According to PBE0-D3(BJ)//ωB97X-D3(BJ), the gas-phase electron-impact dissociative ionization e + GeH<sub>3</sub>(NCO) → GeH<sub>3</sub>⁺ + NCO + 2e (remark: not checked against measurements) has a thermochemical threshold energy at 0 K of 12.12 eV.
At the B2GP-PLYP-D3(BJ)//ωB97X-D3(BJ) level, the gas-phase dissociative electron attachment e⁻ + AcOMe → CH3C(O)OCH2 + H⁻ (parent molecule: methyl acetate) (remark: not checked against measurements; a structure keeps a stray imaginary mode) shows a thermochemical threshold energy at 0 K of 3.60 eV.
According to PBE0-D3(BJ)//ωB97X-D3(BJ), the gas-phase dissociative ionization e⁻ + Hf(MeCp)Me(OMe) → Hf(MeCp)Me + OCH3⁺ (rearranged) + 2 e⁻ (remark: not checked against measurements) has a thermochemical threshold energy at 0 K of 12.50 eV.
At the ωB97M-V//ωB97X-D3(BJ) level, the gas-phase dissociative electron attachment e⁻ + Sn(tBu)(NMe2) → Sn(tBu)⁻ + NMe2 (remark: not checked against measurements) shows a thermochemical threshold energy at 0 K of 1.62 eV.
At the B2GP-PLYP-D3(BJ)//ωB97X-D3(BJ) level, the gas-phase dissociative ionization e⁻ + CF2I → CF2 + I⁺ + 2 e⁻ (remark: not checked against measurements) shows a thermochemical threshold energy at 0 K of 11.09 eV.
According to r²SCAN-D4//ωB97X-D3(BJ), the gas-phase dissociative ionization e⁻ + AlH2(nBu) → AlH2⁺ + nBu + 2 e⁻ (remark: not checked against measurements) has a thermochemical threshold energy at 0 K of 10.32 eV.
At the B2GP-PLYP-D3(BJ)//ωB97X-D3(BJ) level, the polar dissociation of an isolated SiFBr<sub>3</sub> molecule to SiFBr<sub>2</sub>⁺ and Br⁻ by electron impact (remark: not checked against measurements) shows a thermochemical threshold energy at 0 K of 8.52 eV.
At the r²SCAN-D4//ωB97X-D3(BJ) level, the gas-phase reaction e + VOCl → VCl + O⁺ + 2e (remark: not checked against measurements) shows a thermochemical threshold energy at 0 K of 20.15 eV.
At the ωB97M-V//ωB97X-D3(BJ) level, the gas-phase dissociative ionization e⁻ + CF3CF=CHF → CF3CFCH⁺ (rearranged) + F + 2 e⁻ (parent molecule: (Z)-1,2,3,3,3-pentafluoropropene) shows a thermochemical threshold energy at 0 K of 12.99 eV.
According to B2GP-PLYP-D3(BJ)//ωB97X-D3(BJ), the gas-phase dissociative ionization e⁻ + Ru(acac)3 → Ru(acac)2 + acac⁺ (rearranged) + 2 e⁻ (acac: acetylacetonato) (remark: not checked against measurements) has a thermochemical threshold energy at 0 K of 11.64 eV.
At the PBE0-D3(BJ)//ωB97X-D3(BJ) level, the gas-phase dissociative electron attachment e⁻ + Mo(PF3)3 → Mo(PF3)2 + PF3⁻ (remark: not checked against measurements; a ground state's spin is unsure) shows a thermochemical threshold energy at 0 K of 2.93 eV.
According to ωB97M-V//ωB97X-D3(BJ), the loss of I⁻ from GaHI on gas-phase electron attachment to leave neutral GaH (remark: not checked against measurements) has a thermochemical threshold energy at 0 K of -1.35 eV.
According to r²SCAN-D4//ωB97X-D3(BJ), the gas-phase electron-impact dissociative ionization e + C<sub>2</sub>H<sub>3</sub> → C<sub>2</sub>H<sub>2</sub>⁺ + H + 2e (parent molecule: vinyl radical) (remark: not checked against measurements) has a thermochemical threshold energy at 0 K of 12.91 eV.
According to ωB97M-V//ωB97X-D3(BJ), dissociative electron attachment to gas-phase MoFCl yielding MoF⁻ + Cl (remark: not checked against measurements; a ground state's spin is unsure) has a thermochemical threshold energy at 0 K of 3.22 eV.
At the ωB97M-V//ωB97X-D3(BJ) level, the gas-phase dissociative electron attachment e⁻ + Ru(allyl)(CO)3 → Ru(allyl)(CO)2⁻ + CO (remark: not checked against measurements) shows a thermochemical threshold energy at 0 K of -0.54 eV.
According to CCSD(T)//ωB97X-D3(BJ), the gas-phase dissociative electron attachment e⁻ + InCpMe → InMe + Cp⁻ (remark: not checked against measurements) has a thermochemical threshold energy at 0 K of -0.62 eV.